DFT results

CH3CH2OH* → CH2CH2OH* + H* on Ir(111) with 2.5 Me-amd per nm², 1.61 nm² cell, Me-amd: N,N'-dimethylacetamidinate; RPBE//rev-vdW-DF2 (remark: not checked against measurements); reaction energy relative to isolated adsorbed species, without coadsorbate interactions 0.94 eV
CH3OH(ads) → CH3(ads) + OH(ads) on ethylbenzene-precovered Ru(10-15) (1.8 PhEt per nm²), 1.69 nm² cell, PhEt: ethylbenzene; rev-vdW-DF2 (remark: not checked against measurements); reaction energy relative to isolated adsorbed species, without coadsorbate interactions -1.35 eV
reaction NH* + O* → OH* + N* on Al-terminated D023-ZrAl3(110); rev-vdW-DF2 (remark: not checked against measurements); reaction energy relative to isolated adsorbed species, without coadsorbate interactions 0.71 eV
O2* → 2 O* on CH2CHCH2-precovered Rh(211) (2.8 CH2CHCH2/nm²), 1.07 nm² cell; optB88-vdW//rev-vdW-DF2 (remark: not checked against measurements; the layer rearranges into a higher form than its reference, and a lower one may exist); reaction energy relative to isolated adsorbed species, without coadsorbate interactions -2.11 eV
bare Ge(100) showing the p(2×2) buckled-dimer structure, reaction TiCl3* → TiCl2* + Cl* (further dissociation; following TiCl4 → TiCl3* + Cl*; the grafted Ti is bonded to two Ge of the surface), 1.28 nm² cell; RPBE//r2SCAN+rVV10 (remark: not checked against measurements; a state may be no true minimum); energy change of the reaction 1.19 eV
the reaction PCH3* → CH3* + P* on Al/Cu-terminated η2-CuAl(001) (axes b < c < a); rev-vdW-DF2 (remark: not checked against measurements); reaction energy relative to isolated adsorbed species, without coadsorbate interactions -0.65 eV
the reaction Co(CH2CHCH2)(CO)* → Co(CH2CHCH2)* + CO* on Co/Si-terminated CoSi2(110); rev-vdW-DF2 (remark: this method puts whole depositions too far uphill); reaction energy relative to isolated adsorbed species, without coadsorbate interactions -1.06 eV
dissociation step *Si(CH3)2 → *SiCH3 + *CH3 on the (111) facet of Pt; optB88-vdW//rev-vdW-DF2 (remark: not checked against measurements); reaction energy relative to isolated adsorbed species, without coadsorbate interactions -0.41 eV
α-cristobalite SiO2(101) with 4.9 single silanols per nm², reaction O-SiH2(NEt2)* + N2H4 → O-SiH2(NHNH2)* + HNEt2 (co-reactant's ligand exchange; following O-H* + SiH2(NEt2)2 → O-SiH2(NEt2)* + HNEt2; the grafted Si is bonded to one O of the surface), 1.63 nm² cell; rev-vdW-DF2//r2SCAN+rVV10 (remark: not checked against measurements; the by-product is still bonded); reaction energy ΔE_r before product desorption, referenced to the separated reactants -0.13 eV; energy required to desorb the gaseous product 0.26 eV
AlHI2* → AlHI* + I* on θ-CuAl2(101) (Al/Cu-terminated); RPBE//rev-vdW-DF2 (remark: this method puts whole depositions too far uphill); reaction energy relative to isolated adsorbed species, without coadsorbate interactions -0.27 eV